First-principles data

ordered Cd₀.₂Zn₀.₈Te (P3m1, #156)
functional: AMSET without the carriers' screening of phonons (r2SCAN's bands fitted to HSE06's, with spin-orbit coupling)
ratio of POP to total scattering rate for electrons in the pristine crystal at T = 600 K: 95 %
best-to-worst-axis S²σ ratio at 600 K from AMSET, at the electron concentration that maximizes the best-axis S²σ: 35.7
AMSET power factor at 600 K and optimal electron doping along the most favourable axis: 5.7 μW/(cm K²)
electrical conductivity σ calculated with AMSET for 10¹⁹ cm⁻³ electron doping at 600 K: 206 S/cm
μn from AMSET at 600 K and 10¹⁹ electrons/cm³: 129 cm²/Vs

ZnAlSbTe (R3m, #160), temperature: 600, carriers: electrons, doping: 19
functional: DFT (r2SCAN)
ratio of POP to total scattering rate for electrons in the pristine crystal at T = 600 K: 82 %
polar optical phonon scattering rate of electrons in the pure crystal at 600 K: 41.8 per ps
electrical conductivity σ calculated with AMSET for 10¹⁹ cm⁻³ electron doping at 600 K: 117 S/cm
deformation potential Ξ of the conduction band: 3.5 eV
electronic dielectric constant supplied to AMSET: 9.0